DFT results

Compound & Symmetry & System & Method & Remark & net spin moment [μB per atom] \\
\hline
BiAm & R$\bar{3}$m & - & HSE06 & - & 0.00 \\
V$_{2}$CrCN$_{2}$ & Fmmm & -1% (001) biaxial strain & r2SCAN & doubtful & 0.00 \\
Ba2CuOsO6 & I4/m & -4.5% biaxial strain in the (001) plane & r2SCAN & - & 0.16 \\
OsRbBr$_{6}$ & R$\bar{3}$m & external pressure of 1 GPa & HSE06 & doubtful: two programs disagree under PBEsol & 0.38 \\
Ga$_{2}$Ti$_{2}$Fe & P4/mbm & -1.5% (001) biaxial strain & OFR2 & - & 0.19 \\
SmAgSe$_{2}$ & R$\bar{3}$m & - & PBEsol & - & 1.25 \\
CoFe$_{4}$Hf & F$\bar{4}$3m & - & r2SCAN & - & 1.82 \\
MnAg$_{2}$SiSSe$_{3}$ & Cm & - & HSE06 & - & 0.62 \\